DFT results

Q: What does rSCAN give for ordered Hf0.5Zr0.5Br2.5Cl0.5 (Cm) (remark: doubtful: it includes the strain energy of another functional's geometry)?
A: The energy of mixing from Zr2Br5Cl and Hf2Br5Cl in the Amm2 structure is -4.247 meV/atom.